- FeB-type TiSi (Pnma), neutral Ti vacancy, 32-atom cell, Ti-rich: PBEsol ΔE_f 3.47 eV
- rhombohedral tetraboron carbide (R-3m), neutral C vacancy defect (2-fold site), 30-atom cell, C-rich: PBE (remark: doubtful: it includes the strain energy of another functional's geometry) ΔE_f 0.29 eV
- ordered Cd0.5Zn0.5O (P4/mmm), neutral Cd vacancy defect, 32-atom cell, from the pure elements: PBEsol ΔE_f 3.33 eV
- GaAl2N3 (P3m1), neutral Al vacancy (site 1 of 4), 48-atom cell, from the pure elements: PET-OMat-S (machine-learned potential) ΔE_f 8.43 eV
- HfTi5C3N3 (Pm), neutral C vacancy (site 2 of 3), 24-atom cell, from the pure elements: PBEsol (remark: doubtful: it includes the strain energy of another functional's geometry) ΔE_f 1.40 eV
- 6H-germanium carbide, neutral C antisite on the Ge site (site 1 of 3), 36-atom cell, C-rich: PET-OMAD-S (machine-learned potential) ΔE_f 3.19 eV
- HfTi2N3 (P-3m1), neutral Hf vacancy, 24-atom cell, from the pure elements: PET-OMat-S (machine-learned potential) ΔE_f 2.63 eV
- InScO3 (R32), neutral Sc antisite on the In site, 40-atom cell, from the pure elements: PET-OMat-S (machine-learned potential) ΔE_f -4.93 eV
- RuScB (P31m), neutral Sc vacancy defect, 27-atom cell, from the pure elements: PET-OMat-S (machine-learned potential) ΔE_f 4.66 eV
- TiSnS4 (P-3m1), neutral Sn vacancy, 24-atom cell, from the pure elements: PBEsol (remark: doubtful: it includes the strain energy of another functional's geometry) ΔE_f 3.13 eV
- Hf2CO (R-3m), neutral C self-interstitial, 28-atom cell, from the pure elements: PBEsol ΔE_f 0.74 eV
- Ga3Al2As4Sb (R3m), neutral Ga vacancy (site 1 of 3), 30-atom cell, from the pure elements: PBEsol ΔE_f 1.59 eV
- ordered WS0.5Se1.5 (P3m1), neutral W antisite on the Se site (site 1 of 3), 24-atom cell, from the pure elements: rev-vdW-DF2 ΔE_f 5.85 eV
- RuSc (R-3m), neutral Ru vacancy defect, under +2% of biaxial strain in the (111) plane, 32-atom cell, Sc-rich: PBEsol ΔE_f 0.35 eV
- Tl2Au (I4/mcm), neutral Au vacancy defect, 24-atom cell, Tl-rich: PET-OMAD-S (machine-learned potential) ΔE_f 0.20 eV
- AgCuGa2Se4 (I-4), neutral Ga vacancy (site 2 of 2), 32-atom cell, from the pure elements: PBE (remark: doubtful: it includes the strain energy of another functional's geometry) ΔE_f 2.39 eV
- 2H-moly disulfide, neutral S antisite on the Mo site, under +1% of biaxial strain in the (0001) plane, 24-atom cell, S-rich: MACE-MPA-0+D3(BJ) (machine-learned potential) ΔE_f 2.34 eV
- gray elemental selenium, neutral interstitial O atom, 27-atom cell, from the pure elements: SevenNet-l3i5+D3(BJ) (machine-learned potential) ΔE_f -0.38 eV
- ordered SnSi1.5Ge0.5C2 (P3m1), neutral Ge antisite on the C site (next to 1 Si), 40-atom cell, from the pure elements: PBE ΔE_f 2.88 eV
- Al6ThLu (P-6m2), neutral Al vacancy defect (12-fold site), 24-atom cell, from the pure elements: r2SCAN ΔE_f 1.72 eV
- ordered Sn0.5Ge0.5Se0.5Te0.5 (R3m), neutral interstitial H atom, 28-atom cell, from the pure elements: PBEsol (remark: doubtful) ΔE_f 0.92 eV
- beta-tritin tetranitride, neutral N vacancy defect (site 2 of 2), 28-atom cell, N-rich: vdW-DF-C09 (remark: doubtful: it includes the strain energy of another functional's geometry) ΔE_f 0.98 eV
- Cu5Ca (P6/mmm), neutral Cu vacancy defect (8-fold site), 36-atom cell, Cu-rich: PBE ΔE_f 1.05 eV
- HfTi3Si8 (C222), neutral Ti-on-Si antisite (next to 2 Hf, 9 Si and 3 Ti), 36-atom cell, from the pure elements: PBEsol ΔE_f 1.39 eV